First-principles data

Compound & System & Method & Remark & Result \\
\hline
the reaction Al(CH3)3* + MoO2Br2* → Al(CH3)3Br* + MoO2Br* on Mo(111) & - & harmonic transition-state theory on rev-vdW-DF2 & this method missed its lab check on barriers; close to its periodic image, so may depend on the cell's size; a much lower path may exist; only an estimate, as no saddle converged; further bonds break past the saddle & lg(kf/s⁻¹) at 200 °C, site-normalised, unit coverages -13.4; lg(kf/s⁻¹) at 300 °C, site-normalised, unit coverages -8.8; lg(kf/s⁻¹) at 400 °C, site-normalised, unit coverages -5.6; log₁₀(k_−1/s⁻¹), reverse step, per site with θ = 1 for each reacting adsorbate, T = 300 °C 3.0 \\
reaction Ru(chd)* → Ru(cyclo[CH2CHCHCHCHCH])* + H* on Ru(10-11) & chd: 1,3-cyclohexadiene & harmonic transition-state theory on RPBE//rev-vdW-DF2 & the barrier may be too low, as DFT didn't follow the whole path & base-10 logarithm of the forward reaction rate constant in s⁻¹ at 200 °C 11.5; base-10 logarithm of the forward reaction rate constant in s⁻¹ at 300 °C 11.9; base-10 logarithm of the forward reaction rate constant in s⁻¹ at 400 °C 12.2; log₁₀(k_−1/s⁻¹), reverse step, per site with θ = 1 for each reacting adsorbate, T = 300 °C 7.8 \\
the reaction CH3C(CH)OH* → CH3C(C)OH* + H* on Rh(211) & - & harmonic transition-state theory on rev-vdW-DF2 & this method missed its lab check on barriers & base-10 logarithm of the forward reaction rate constant in s⁻¹ at 200 °C 9.0; base-10 logarithm of the forward reaction rate constant in s⁻¹ at 300 °C 9.7; base-10 logarithm of the forward reaction rate constant in s⁻¹ at 400 °C 10.2; log₁₀(k_−1/s⁻¹), reverse step, per site with θ = 1 for each reacting adsorbate, T = 300 °C 5.8 \\